monoclinic Mg3Zn5S5Se3 in Pm, #6, substitutional chlorine impurity at the selenium site (Cl_Se) (site 3 of 3), substituted fraction x = 1/6 by GGA-PBEsol → substitution energy E_sub 1.13 eV
tetragonal ZnAl in P4/mmm, #123, substitutional cadmium impurity at the zinc site (Cd_Zn), substituted fraction x = 1/16 by GGA-PBEsol → substitution energy E_sub 0.43 eV
rhombohedral Zn2SnGeO6 in R3, #146, substitutional indium impurity at the zinc site (In_Zn) (site 2 of 2), substituted fraction x = 1/8 by rev-vdW-DF2 (remark: doubtful: it includes the strain energy of another functional's geometry) → substitution energy E_sub 0.76 eV
tetragonal Nb2Pd9In in P4/mmm, #123, substitutional zinc impurity at the palladium site (Zn_Pd) (site 4 of 4), substituted fraction x = 1/18 by GGA-PBEsol → substitution energy E_sub 0.86 eV